Computed values

| Crystal | Functional | Distance to the nearest Cu atom (at its lowest site) [Å] | Height above the clean surface's outermost atom (at its lowest site) [Å] | Bader charge (at its lowest site) [e] | Magnitude of its Hirshfeld spin moment (at its lowest site) [μB] | Energy in the hcp hollow less that in the fcc hollow [eV] |
|---|---|---|---|---|---|---|
| a single Na adatom on Cu(111) | r2SCAN+rVV10 | 2.85 | 2.44 | 0.83 | 0.00 | 0.001 |